α-cristobalite SiO2(101) with a single-silanol density of 4.9 nm⁻², band of the Si-O stretch of OH bonded to Si (2 modes per cell) at the reacting site after the step O-HfBr3* + NH3 → O-HfBr2(NH2)* + HBr (earlier: HfBr4 binds at O-H and loses Br as HBr), in-plane cell area of 1.6 nm² | HSE06-D3(BJ) (remark: not checked against measurements; the product may have lower forms) | infrared intensity I_⊥ (per cell, field perpendicular to the surface plane): 59 km/mol
non-crystalline InGaZnO4 formed by cooling at 3 kelvin per picosecond, Ga atom (with a share of the trapped electrons; neighbours O at 1.87, 1.90 and 1.91 Å; nearest metal Ga at 2.54 Å; 1.59 Å from the defect) at an O vacancy with one H 2.2 Å away (charge -1; as H on metal; the missing O was bonded to 2 Ga and 1 Zn; the metals nearest to the vacant site are Ga at 1.6 Å, Ga at 1.6 Å, Zn at 2.1 Å, Ga at 3.2 Å and Zn at 3.4 Å) | DFT-r2SCAN (remark: a learned potential made the glass; metals trap two of the electrons, and in HSE06 such forms are almost never as stable as charge +1) | s-electron gain inside the atomic sphere vs. the same atom with no defect: 0.07
thermal ALD of Ru on Ru(0001) from Ru(CO)5, then O2, then CH3OH, doses: 10 Pa for 2 s then 100 Pa for 10 s then 100 Pa for 10 s, with 5 s purges | a mean-field microkinetic model on r2SCAN+rVV10//rev-vdW-DF2 (worse than guessing on published processes) (remark: this model missed its lab check; the model has no sink for the precursor's carbon, so any that stays limits growth; self-limited growth) | net GPC (Ru, 100 °C): 3.2 atoms/nm²
a-GaZnO (Ga:Zn = 1:2), O atom (bonded to 2 Ga and 1 Zn at 1.84 to 1.94 Å), pristine structure from quench run 7 | HSE06 on r2SCAN geometries (remark: such values missed their lab check; a learned potential made the glass) | ¹⁷O QCC (C_Q): 5.33 MHz
SiTi in Pnma, No. 62, Pd solute, chemical potentials bounded by the elemental phases or spontaneous vacancy formation, competing compounds not considered | RPBE on r2SCAN geometries (remark: not checked against measurements) | Ti-rich equilibrium activation enthalpy of interstitial diffusion, with its most stable site as the zero of energy: 4.87 eV | Si-rich equilibrium activation enthalpy of interstitial diffusion, with its most stable site as the zero of energy: 4.17 eV
crystalline W(tBuC5H4)2H2, molecular solid, P-1, 2 f.u. per primitive cell, assumed isostructural with the molybdenum analogue | r2SCAN+rVV10//rev-vdW-DF2 (remark: the same calculation in rev-vdW-DF2 missed its lab check on differences between like compounds; melting and decomposition are ignored) | base-10 logarithm of the vapor pressure in Pa at 25 °C: -4.2 | base-10 logarithm of the vapor pressure in Pa at 75 °C: -1.1 | base-10 logarithm of the vapor pressure in Pa at 125 °C: 1.1 | base-10 logarithm of the vapor pressure in Pa at 175 °C: 2.9 | sublimation point at 1 Torr: 425 K
gaseous FeBr(CO)3, name: bromotricarbonyliron | binary-encounter-Bethe (BEB) theory on G0W0 levels//ωB97X-D3(BJ) (remark: not checked against measurements; a ground state's spin is unsure) | total ionisation cross section σ_ion for 10 eV electrons: 0.279 Å² | total ionisation cross section σ_ion for 12 eV electrons: 1.20 Å² | total ionisation cross section σ_ion for 15 eV electrons: 2.60 Å² | total ionisation cross section σ_ion for 20 eV electrons: 5.31 Å² | total ionisation cross section σ_ion for 30 eV electrons: 10.2 Å² | total ionisation cross section σ_ion for 50 eV electrons: 14.8 Å²
a free-standing (0001) film of 6 cation layers cut from wurtzite (P63mc) AlN, 2×2 cell, with 3 × (NH2⁻ added on the positive face and H⁺ added on the negative face) per 33 Å² cell | r2SCAN+rVV10 (remark: not checked against measurements; the bare film is only metastable) | ΔE per surface charge pair added by NH3 uptake, vs. the bare slab (negative if favorable): -4.630 eV
the aqueous cleavage of the Si-H bond of SiH(SiH3)F-H (a cluster model of silicon) by HF, 3 further explicit waters, etchant at 1 mol/L, associative path | ωB97M-V/SMD//B3LYP-D4 (remark: this method missed its lab check; in ωB97M-V/SMD it lies below a neighboring minimum, so is no barrier from that side) | activation free energy ΔG‡ from the isolated reactants to TS1 at 25 °C (H transfer with formation of the Si-F bond): 27.2 kJ mol⁻¹
the gas-phase abstraction WCl5 + GeH3 → WCl4 + GeH3Cl | ωB97X-D3(BJ) | Hirshfeld stockholder charge on the first product's tungsten atom: 0.48 e | length of the new germanium–chlorine bond in the second reaction product: 2.15 Å | Mayer bond order of the new Ge-Cl bond in the second product: 1.01 | q(Ge) (Hirshfeld, second product): 0.33 e
alpha-Al2O3 in R-3c, No. 167, C–Zn defect pair (C(O)–Zn(Al)), net charge -1, spin quantum number 1, approx. C1 local symmetry | r2SCAN on HSE06 geometries | summed spin population Σρ(Al): 0.12 electrons | summed spin population Σρ(C): 1.40 electrons | summed spin population Σρ(O): 0.39 electrons | summed spin population Σρ(Zn): 0.09 electrons
reaction TiF4* + Si* → TiF3* + SiF* on Si/Ti-terminated C54-TiSi2(131) (axes a < b < c) | harmonic transition-state theory on r2SCAN+rVV10//rev-vdW-DF2 (remark: the same calculation in rev-vdW-DF2 missed its lab check on barriers) | log10 of the forward rate constant in site⁻¹ s⁻¹ at 200 °C and unit coverages: 1.3 | log10 of the forward rate constant in site⁻¹ s⁻¹ at 300 °C and unit coverages: 3.4 | log10 of the forward rate constant in site⁻¹ s⁻¹ at 400 °C and unit coverages: 4.8 | log10 of the reverse rate coefficient in s⁻¹ per surface site at 300 °C, for unit coverages of the reacting species: 2.9
amorphous phase of In-Ga-Zn-O with 3:1:1 cation stoichiometry, O atom (bonded to 2 In and 1 Ga at 1.78 to 2.18 Å), pristine structure from quench run 5 | HSE06 on r2SCAN geometries (remark: such values missed their lab check; a learned potential made the glass) | ¹⁷O QCC (C_Q): 4.81 MHz
the gas-phase protolysis Sb(N(CH3)2)3 + HI → Sb(N(CH3)2)2I + HN(CH3)2 | ωB97X-D3(BJ) | entropy change of the reaction at 298 K and 1 bar: 31.3 J/(mol K) | reaction zero-point energy change ΔE_ZPE: 16.5 kJ mol⁻¹
ZrSi2 in Cmcm, dissolved Ga, rich limits set by the pure elements or spontaneous vacancies, ignoring other compounds | DFT-r2SCAN (remark: this method missed its lab check) | equilibrium activation energy Q for diffusion via Si vacancies in the Zr-rich limit, measured from its lowest-energy site: 1.42 eV | Si-rich equilibrium activation enthalpy of diffusion via V_Si, with its most stable site as the zero of energy: 2.22 eV
aqueous-phase Si-O bond-breaking reaction between the HF2⁻ anion and Si(OH)3-OH, 4 additional explicit H₂O, etchant at 1 mol L⁻¹, alternative pathway (associative) rather than the lowest found | LC-ωPBE-D3(BJ)/SMD//B3LYP-D4 (remark: this method missed its lab check) | effective activation Gibbs energy at 25 °C (maximum rise above the lowest preceding minimum, reactants included): 61.7 kJ mol⁻¹
sphalerite (SZn), antisite S on the Zn sublattice (S(Zn)), total magnetic moment 0 μB for q = 0 and 1 μB for q = -1 | DD-r2SCAN + one-dimensional multiphonon theory with HSE06 coupling (remark: a lower electronic state was found; the carrier changes its orbital on the way; one vibration describes it poorly; from an extrapolated curve; such values missed their lab check badly, and real capture can be far faster) | direct NMP electron capture cross section, 300 K, charge state 0: 2.5e-16 cm²
reaction cyclo[C(CH)CCCHCH]* → CHCCHCHCC* on Al-terminated D023-ZrAl3(110) | harmonic transition-state theory on optB88-vdW//rev-vdW-DF2 (remark: the same calculation in rev-vdW-DF2 missed its lab check on barriers) | log₁₀ of the forward rate constant k_f (s⁻¹) at 200 °C: -3.0 | log₁₀ of the forward rate constant k_f (s⁻¹) at 300 °C: -0.2 | log₁₀ of the forward rate constant k_f (s⁻¹) at 400 °C: 1.8 | log₁₀ of the backward rate constant k_b (s⁻¹) at 300 °C: 4.9
the reaction H2O2* → 2 OH* on Rh(111) precovered with 2.5 Me-amd per nm², 1.57 nm² cell, Me-amd: N,N'-dimethylacetamidinate | rev-vdW-DF2 | r‡(O–O), breaking bond: 1.62 Å | absolute value of the transition-state imaginary frequency, frozen slab: 375 cm⁻¹ | net adsorbate charge at the transition state from Bader analysis: -0.22 e | ΔZPE‡ (forward): -0.04 eV
β-Ga2O3 in C2/m, No. 12, Pb atom occupying a Ga lattice site (Pb(Ga)), charge 0, spin 1/2, on the Ga site with 6 O at a mean 2.00 Å, about Cs symmetry, nucleus: O with 3 Ga at 1.86 to 2.07 Å and 1 Pb at 2.34 Å, 2.34 Å from the atom with the most spin, mean of 2 alike | PBEsol on HSE06 geometries (remark: this charge is never the stable one) | Fermi contact hyperfine coupling a_iso of ¹⁷O: -46.6 MHz | ¹⁷O dipolar hyperfine coupling T (A∥ = a_iso + 2T): -10.3 MHz | ¹⁷O nuclear quadrupole coupling e²Qq/h: -2.52 MHz | spin density integrated over the atom's Voronoi cell: 0.068 electrons
substitutional In on the Si sublattice with added H, close to the interface of SiO2 on Si(001) (model 3), d_int = 3.4 Å (in Si, from interface #1) | DFT-HSE06 (remark: one site in one model; not checked against measurements) | binding energy of H relative to a free H atom (positive if bound), charge state 0 before and after binding: 2.51 eV | energy gained on binding a free hydrogen atom when the Fermi level lies at the valence band maximum of silicon: 2.51 eV | binding energy relative to an isolated H atom with the Fermi level at Si midgap (positive = bound): 2.05 eV | H detachment energy to a free atom (electron chemical potential at the Si conduction band bottom, positive if bound): 1.49 eV
free-standing (100) slab of polar orthorhombic (Pca21) HfO2 with 6 cation layers, polarization along c, 1×2 supercell of 51 Å², unpassivated, 1 Al on Hf sites and 1 F on O sites, dopants at the surface cation layer | one-shot HSE06 on r2SCAN+rVV10 orbitals and geometries (remark: the same calculation in r2SCAN+rVV10 missed its lab check; the doped film is only metastable with the dopants in the middle; includes a rearrangement of a face with the dopants in the middle) | energy change on moving Al from the slab center to the given site (negative if downhill): -1.434 eV per Al
germanium (100) surface in the 2×1 reconstruction with one hydrogen atom bonded to each dimer atom, O atom (in Cl2MoO2; bonded to Mo) of reacted MoO2Cl2 (inserted into a surface Ge-Ge bond), surface concentration Γ = 0.78 nm⁻² | r2SCAN ΔSCF on r2SCAN+rVV10 geometries (remark: not checked against measurements; other products may be lower; less sure, as electrons probably drifted into a level that the hole pulls down) | E_B(O 1s) − E_B(O 1s, O bonded to Mo in MoO2Cl2 gas): -2.86 eV | final-state contribution to the O 1s core-level shift relative to O bonded to Mo in gas-phase MoO2Cl2: -2.37 eV
HCOOH(ad) on an Ir(211) slab preloaded with 1.6 acac ligands per nm², 1.82 nm² cell, acac: acetylacetonate | rev-vdW-DF2 (remark: the layer rearranges into a lower form than its reference; the search may have missed a lower arrangement of the layer) | net Bader charge of the adsorbate: 0.01 e | adsorption-induced work function shift Δφ: -0.24 eV | highest-frequency harmonic mode of the adsorbate: 3033 cm⁻¹
gaseous Cr(CO)2, name: dicarbonylchromium | G0W0@ωB97X-D3(BJ)//ωB97X-D3(BJ) (remark: not checked against measurements; spin-contaminated) | ionisation energy of occupied level 1, counted from the highest, degenerate levels grouped: 5.6 eV | ionisation energy of occupied level 2, counted from the highest, degenerate levels grouped: 7.6 eV | ionisation energy of occupied level 3, counted from the highest, degenerate levels grouped: 7.9 eV | ionisation energy of occupied level 4, counted from the highest, degenerate levels grouped: 8.3 eV | ionisation energy of occupied level 5, counted from the highest, degenerate levels grouped: 8.4 eV | ionisation energy of occupied level 6, counted from the highest, degenerate levels grouped: 13.4 eV
dissociation of adsorbed MoO2Br2 into adsorbed MoO2Br and Br on Al-precovered Mo(321) (5.4 Al atoms per nm²), in-plane cell area 1.11 nm² | rev-vdW-DF2 (remark: this method missed its lab check on clean surfaces' barriers) | apparent activation energy relative to the gas-phase reactant: -5.03 eV
Pt2Al3 in P-3m1, free-standing 1.9 nm thick (10-10) film, 16 atomic layers, both faces Al-terminated, 300 K, current along [1-210] | RPBE on rescaled r2SCAN geometries (remark: not checked against measurements) | G_ball/W: 9.62 G₀/nm | ballistic conductance per unit area: 0.388 ×10¹⁵ S/m² | ratio of ballistic conductance per cross-sectional area to that of the bulk: 0.820 | σ/σ_bulk in the constant relaxation time approximation with τ = τ_bulk: 0.756
amorphous phase of In-Ga-Zn-O with 3:2:1 cation stoichiometry, Ga atom (bonded to 4 O; 3.58 Å from the defect) at interstitial H (charge -1; as H on metal; nearest metals In at 1.8 Å, In at 1.9 Å, Ga at 2.9 Å, Ga at 3.0 Å and Ga at 3.1 Å) | LAK on r2SCAN geometries (remark: such values missed their lab check; a learned potential made the glass; usually not the lowest form at this charge; includes a lasting rearrangement of the glass; the sign means little, as η is near 1) | ⁷¹Ga QCC (C_Q): -20.3 MHz
exchange reaction Sn(CH3)Cl3(g) + Al(CH3)3(g) → Sn(CH3)2Cl2(g) + Al(CH3)2Cl(g) | transition-state theory with Eckart tunneling on PW6B95-D3(BJ)//ωB97X-D3(BJ) (remark: not checked against measurements; overstated, as the saddle lies below the reactants) | log10 of the high-pressure-limit rate constant (cm³ molecule⁻¹ s⁻¹) at 100 °C: -15.8 | log10 of the high-pressure-limit rate constant (cm³ molecule⁻¹ s⁻¹) at 200 °C: -15.7 | log10 of the high-pressure-limit rate constant (cm³ molecule⁻¹ s⁻¹) at 300 °C: -15.6 | log10 of the high-pressure-limit rate constant (cm³ molecule⁻¹ s⁻¹) at 400 °C: -15.5
pristine TiN(100), ordered monolayer of the phosphonic acid C6H2F5O3P (R-PO(OH)2 → RPO3H* + ½ H2, R = pentafluorophenyl), coverage 3.2 molecules nm⁻², 2 per surface cell | optB88-vdW on rev-vdW-DF2 geometries (remark: not checked against measurements; noisy by about 0.05 eV) | work function of the surface without the monolayer: 3.19 eV
bare wurtzite ZnO(10-10), ordered monolayer of the thiol C6H5F9S (R-SH → RS* + H*, R = 1H,1H,2H,2H-perfluorohexyl, H* on a surface anion), coverage 2.39 molecules nm⁻², 2 per surface cell | rev-vdW-DF2 (remark: this kind of calculation missed its lab check) | z_max(molecules) − z_max(uncoated surface), excluding H atoms: 6.8 Å
wurtzite CdS in P63mc, Pb on Cd's site, with the pure elements as reservoirs | r2SCAN+rVV10 with HSE06 band edges (remark: not checked against measurements) | defect formation energy with E_F halfway between the VBM and CBM: 1.08 eV | defect charge state q (E_F at midgap): 0.00 e